Simulation summary

a parallel bilayer of BN sliding from Ab Bc to Ab Ca stacking, at +1% biaxial strain, sites lettered from the bottom, anions in capitals / LDA (remark: not checked against measurements) / lattice parameter fixed to that of the isolated monolayer at the same strain 2.514 Å / change in the electrostatic potential jump, upper minus lower vacuum -319.2 mV / switchable out-of-plane polarization P_2D (half the absolute change in dipole per area) 1.413 pC/m / sliding energy barrier 4.88 meV per unit cell / interlayer slip barrier per unit interface area 0.892 meV/Å² / maximum shear stress along the interlayer sliding path 307 MPa
structure with 4 atomic layers of rocksalt TiC (001) sandwiched between hcp ruthenium (0001) leads, listed from the bottom up, matched at 15:10:15 surface cells, strained by up to 1.8%, each crystal's close-packed rows turned from the last one's by 4° then 4° / PBEsol + Landauer transport (remark: the same calculation in r2SCAN missed its lab check on sharp joins of pure metals; an idealized interface) / AR 2.60 fΩ m² / average electron reflection coefficient 81.4 % / Landauer conductance divided by cross-sectional area 0.3134 ×10¹⁵ S/m²
S grain-boundary diffusion in the Σ = 11 (113)[1-10] symmetric tilt GB of FCC Rh / r²SCAN (remark: this method missed its lab check) / migration energy of the S–vacancy pair on Rh sites along [1-10] 1.28 eV / migration energy of the S–vacancy pair on Rh sites along [33-2] 1.60 eV / S interstitial(cy) migration barrier along [1-10] 1.80 eV / S interstitial(cy) migration barrier along [33-2] 2.14 eV
neutral Sr atom interacting with a neutral W atom in vacuum, lowest electronic state found, spin-unrestricted / scalar-relativistic LDA (remark: unlike r2SCAN's) / twice the total spin projection (2S_z) at 1.5 Å 2 / twice the total spin projection (2S_z) at 1.6 Å 2 / twice the total spin projection (2S_z) at 1.8 Å 2 / twice the total spin projection (2S_z) at 2 Å 2
NF3 on the clean Ti-terminated TiN(111) surface, coverage 1.08 per nm², intact / r²SCAN+rVV10 (remark: the slab's magnetism is unchecked; the slab's magnetism is probably much exaggerated; at best metastable, as a reacted form is lower in r2SCAN+rVV10) / net charge of the adsorbed species by Bader partitioning -0.32 e / Φ(with adsorbate) − Φ(without adsorbate) -0.11 eV / absolute value of the Hirshfeld magnetic moment on the adsorbate 0.14 μB
Langmuir–Hinshelwood reaction between Al(CH3CH(CH2)CH3)2* and RhCl(CO)2* yielding Al(CH3CH(CH2)CH3)2Cl* and Rh(CO)2* on the Al/Rh-terminated RhAl(110) slab / harmonic transition-state theory on optB88-vdW//rev-vdW-DF2 (remark: the same calculation in rev-vdW-DF2 missed its lab check on barriers) / log10 of the forward rate constant in s⁻¹ at 200 °C, per site at unit coverages 8.2 / log10 of the forward rate constant in s⁻¹ at 300 °C, per site at unit coverages 9.0 / log10 of the forward rate constant in s⁻¹ at 400 °C, per site at unit coverages 9.5
amorphous In3GaZn2O8 capped with amorphous HfO2, O atom (bonded to 1 Ga at 1.90 Å, 1 Hf at 2.11 Å and 2 In at 2.22 to 2.29 Å; 2.4 Å from the defect's centre; 1.2 Å into the amorphous In3GaZn2O8 from the interface) at an O vacancy (charge 0; 1.6 Å into the amorphous In3GaZn2O8 from the interface) in a stack / HSE06 (remark: one small model of the interface) / net charge on O from ground-state IAO population analysis -0.80 e
clean (111) facet of Cu, reaction [C6H4N3]* + Ru(EtCp)2 → EtCp* + [C6H4N3]Ru(EtCp)* (Ru(EtCp)2 = bis(ethylcyclopentadienyl)ruthenium) at a full inhibitor layer of benzotriazole (bound by benzotriazole → C6H4N3* + ½ H2; 4.7 per nm²), 1.48 nm² cell, gas at 10 Pa / transition-state theory on optB88-vdW//r²SCAN+rVV10 (remark: not checked against measurements; a surface atom is drawn up, over an unknown barrier; from a constrained structure, not a true saddle; the final products' energy is unknown; with estimated vibrations) / lg(r_net / s⁻¹) per site, competing pathways excluded, T = 150 °C -63.8 / lg(r_net / s⁻¹) per site, competing pathways excluded, T = 250 °C -51.8 / lg(r_net / s⁻¹) per site, competing pathways excluded, T = 350 °C -43.5
low-k organosilicate glass (SiCOH) with a 1:1 CH3:Si ratio (Si22C22O33H66 supercell), reaction Si-O + H2O → Si-OH + H-O of one molecule with one Si-O bond, at one 1.65 Å bond picked for a low transition state and for a low product, with the attacked Si bonded to 3 O and 1 C, and the leaving O to 2 Si at an angle of 128° to the bond / PBE0-D3(BJ) on r²SCAN+rVV10 geometries (remark: barely checked against measurements; the glass is a bond-switching model; probably about 0.2 eV too low, to judge by coupled cluster on molecules) / ΔE‡ (relative to the separated gas molecule and glass) 1.14 eV / E_TS − E(lowest state of the molecule beside the bond) 1.50 eV
ZnInGaO4 in R3m, no. 160, gallium-site hafnium, ordered model, charge +1, no free-carrier scattering, 1e20 defects/cm³ / HSE06 (partly with r²SCAN force constants) + T-matrix and Boltzmann transport (remark: the same calculation in r2SCAN missed its lab check on dopants that give free carriers; the defect's scattering is probably a little low; the real, disordered material conducts heat much less well) / average phonon-defect scattering rate at 0.5 THz due to force-constant changes only 0.0035 ns⁻¹ / average phonon-defect scattering rate at 1 THz due to force-constant changes only 0.054 ns⁻¹ / average phonon-defect scattering rate at 1.5 THz due to force-constant changes only 0.28 ns⁻¹ / average phonon-defect scattering rate at 2 THz due to force-constant changes only 0.96 ns⁻¹ / average phonon-defect scattering rate at 3 THz due to force-constant changes only 31 ns⁻¹ / average phonon-defect scattering rate at 4 THz due to force-constant changes only 19 ns⁻¹
rutile TiO2 with 6 Ge for Ti in 8 formula units, one quasi-random cell, stress-free, space group Imm2, the ideal rutile cell's axes a ≤ b / PBEsol (remark: not checked against measurements) / unit-cell dimension a 4.467 Å / cell length b 4.467 Å / lattice parameter c 2.908 Å / cell volume divided by the number of formula units 29.01 Å3
Sr3Ti2O7 in the Ruddlesden-Popper structure with aluminum and niobium dopants on titanium sites (1 Al and 1 Nb in 2 formula units), lowest arrangement found, stress-free, space group Amm2, the ideal Ruddlesden-Popper cell's axes a ≤ b, single domain at 0 K and fixed strain / PBEsol (remark: the same calculation in r2SCAN+rVV10 missed its lab check) / average static dielectric constant 53.8 / static dielectric constant along a 69.9 / static dielectric constant along b 69.9 / static dielectric tensor component ε_cc 21.6
fluorite CoSi2 Σ11 (113)[1-10] symmetric tilt boundary with Mn replacing Si, 1.07 solute atoms per nm² / LDA / magnetic moment of the Mn solute 3.09 μB
Ag (111) in Fm-3m, no. 225, unreconstructed / RPBE on rescaled PBEsol geometries (remark: not checked against measurements) / surface energy 0.56 J m⁻²; vs experiment: Ag (Fm-3m): mean surface energy = 1.14 J/m² (crystal-vapor)
2H-AlN, aluminum-site strontium, charge -1, no free-carrier scattering, 1e20 defects/cm³ / HSE06 (partly with r²SCAN force constants) + T-matrix and Boltzmann transport (remark: the same calculation in r2SCAN missed its lab check on dopants that give free carriers) / mean rate of pure mass-difference scattering of phonons by defects at 2 THz 0.73 ns⁻¹ / mean rate of pure mass-difference scattering of phonons by defects at 3 THz 5.4 ns⁻¹ / mean rate of pure mass-difference scattering of phonons by defects at 4 THz 32 ns⁻¹ / mean rate of pure mass-difference scattering of phonons by defects at 6 THz 200 ns⁻¹ / mean rate of pure mass-difference scattering of phonons by defects at 8 THz 60 ns⁻¹ / mean rate of pure mass-difference scattering of phonons by defects at 12 THz 61 ns⁻¹
amorphous In-Ga-Zn oxide (In:Ga:Zn = 1:1:4), O atom (neighbours Zn at 1.94 Å (which has 3 O), Zn at 1.95 Å (4 O), In at 2.07 Å (6 O), Zn at 2.17 Å (5 O); 3.28 Å from the defect) at an O vacancy (charge +1; the missing O was bonded to 4 Zn; nearest metals Zn at 1.8 Å, Zn at 1.9 Å, Zn at 2.0 Å, Zn at 3.0 Å and Zn at 3.3 Å) / r²SCAN (remark: a learned potential made the glass; it may ionize in a larger cell; this form is never the stable one in HSE06) / l = 0 component of the spin population in the atom's PAW augmentation sphere 0.005 electrons / p-electron spin moment of the atom within its PAW sphere 0.027 electrons